hexagonal VRu3 (0001) surface (P6_3/mmc), d_slab = 8.4 Å
functional: r2SCAN+SOC
surface formation energy: 2.30 J m-2

orthorhombic HfV2P (100) surface (Cmcm), d_slab = 8.3 Å
functional: BEEF-vdW
E_vac − EF: 3.77 eV

tetragonal La2Pd3AlSi4 (P-4m2), neutral Si vacancy defect (Vac_Si) (site 1 of 3), periodic cell with 40 atoms
functional: r2SCAN-L
DOS near EF (about ±0.4 eV): 0.381 states/eV per atom

Ca2Cu2Sn (C2/c), (010) surface, 11.2 Å film
functional: r²SCAN
E_vac − EF: 3.25 eV

tetragonal In2PSb (110) surface (I-42d), d_slab = 6.6 Å
functional: HISS
ionization potential: 5.40 eV

monoclinic Pt6Ni5Si (C2/m), substitutional Ag impurity at the Ni site (Ag_Ni) (site 3 of 3), sublattice concentration 1/15
functional: r²SCAN
remark: doubtful
DOS near EF (about ±0.4 eV): 0.761 states/eV per atom
M_tot per cell: 16.57 μ_B

tetragonal ZrOTe (P4/nmm), freestanding sheet, 2L
functional: r2SCAN+rVV10
electron affinity χ: 4.56 eV

ScAuZnAl, thin (110)-oriented layer, approximately 9 Å thick, with Li on the outermost Zn sites
functional: GGA-PBEsol
DOS near EF (about ±0.2 eV): 0.584 states/eV per atom

MnFe2Ni3 (Amm2), (110) surface, 6.1 Å film
functional: GGA-PBEsol
mean distance to the closest neighbouring atom: 2.383 Å
distance between the top and bottom atomic planes of the slab: 4.987 Å
minimum interatomic distance: 2.292 Å

orthorhombic HfTi2N2 (010) surface (Immm), d_slab = 4.1 Å
functional: PBEsol+DMFT
largest long-lived d-shell local moment in the paramagnetic state: 0.198 μ_B
maximum instantaneous local moment of a d shell: 1.516 μ_B
m*/m_band: 1.245

GaAlS3 (P1), neutral Al interstitial, 30-atom cell, from the pure elements
functional: r²SCAN
energy of formation: 1.15 eV

Zr2TiVN4 (R3m), Ni substituting for V, 1 in 4
functional: r2SCAN+rVV10
remark: doubtful: it includes the strain energy of another functional's geometry
substitution energy E_sub: 2.97 eV

cadmium(II) iodide (CdI2), neutral Cd vacancy defect (Vac_Cd) in a sheet, periodic cell with 36 atoms
functional: GGA-PBEsol
E_vac − EF: 6.33 eV

HfSb2 (I4/mcm), (101) surface, 9.0 Å film
functional: r²SCAN
mean distance to the closest neighbouring atom: 2.871 Å
distance between the top and bottom atomic planes of the slab: 8.326 Å
minimum interatomic distance: 2.816 Å

rhombohedral CuInHf2O6 (R3), neutral antisite In on the Hf sublattice (In_Hf) (site 1 of 2), periodic cell with 40 atoms
functional: HSE06+D3(BJ)
remark: doubtful
M_tot per cell: 1 μ_B

TlMnSbI6 (P312), (11-20) surface, 7.5 Å film
functional: HSE
calculated electronic band gap: 3.17 eV

O1-NiO2 (P-3m1), Be substituting for Ni, 1 in 9
functional: r2SCAN+rVV10
M_tot per cell: 2 μ_B
max. atomic spin moment ms: 0.287 μ_B

W2Se3Te, sheet
functional: rSCAN
remark: doubtful
electron affinity χ: 5.16 eV

tetragonal RhSn2 (I4/mcm), substitutional Ir impurity at the Rh site (Ir_Rh), sublattice concentration 1/8
functional: HSE
DOS near EF (about ±0.4 eV): 0.286 states/eV per atom

strontium peroxide (SrO2), thin (100)-oriented layer, approximately 10 Å thick, with Se on the outermost O sites
functional: HSE
ionization potential: 5.73 eV

orthorhombic La2AgCu (100) surface (Pmn2_1), d_slab = 7.0 Å
functional: r²SCAN
surface formation energy: 0.94 J m-2

Cr3Co, (001) film, about 8 Å thick ({110} on the underlying cubic axes)
functional: GGA-PBEsol
remark: doubtful
unit cell dimension a: 5.590 Å
lattice constant b: 7.983 Å
mean distance to the closest neighbouring atom: 2.360 Å
z_max − z_min of the atomic positions: 5.973 Å

triclinic Ba4ZnHgAsP3 (P1)
functional: SevenNet-0 (machine-learned potential)
bulk modulus B: 31 GPa

Y3Si, thin (010)-oriented layer, approximately 14 Å thick, with Lu on the outermost Y sites
functional: r²SCAN
E_vac − EF: 3.20 eV